Calculated properties

With DFT-r2SCAN, we obtain for orthorhombic U3Rh4P4 (space group Immm) a density of 11.57 g/cm³, an energy above competing phases of 19 meV/atom, a cohesive energy of 5.78 eV/atom and a states at Fermi level of 0.58 per eV per atom.
Calculations on orthorhombic Sc2Hf3ZrC4N2 (space group Pmma) with DFT-r2SCAN yield a density of 8.94 g/cm³, an energy above competing phases of 28 meV/atom, a cohesive energy of 7.48 eV/atom and a states at Fermi level of 0.09 per eV per atom.